Calculated properties

[r2SCAN] AuKS5 in Ibam, orthorhombic: shear modulus of elasticity = 7.0 GPa, elastic modulus (E) = 18.2 GPa, Poisson coefficient = 0.30, calculated density = 3.67 g cm⁻³, modulus of hydrostatic compression = 14.4 GPa, universal anisotropy = 0.84
[r2SCAN] ZnMgSi2P4 in I-4, tetragonal: shear modulus of elasticity = 46.7 GPa, elastic modulus (E) = 119 GPa, Poisson coefficient = 0.27, calculated density = 2.81 g cm⁻³, modulus of hydrostatic compression = 85.8 GPa, universal anisotropy = 0.61
[r2SCAN] Ca2BN2Cl in Pnma, orthorhombic: shear modulus of elasticity = 27.7 GPa, elastic modulus (E) = 73.0 GPa, Poisson coefficient = 0.32, calculated density = 2.52 g cm⁻³, modulus of hydrostatic compression = 66.0 GPa, universal anisotropy = 0.12 [experiment: Ca2BN2Cl (orthorhombic): density = 2.5 g/cm³ (from X-ray cell)]
[r2SCAN+rVV10] SnCa2S4 in Pnma, orthorhombic: shear modulus of elasticity = 18.6 GPa, elastic modulus (E) = 48.9 GPa, Poisson coefficient = 0.32, calculated density = 2.94 g cm⁻³, modulus of hydrostatic compression = 43.5 GPa, universal anisotropy = 0.29 [experiment: density = 2.9256 g/cm³ (orthorhombic, calculated from X-ray cell)]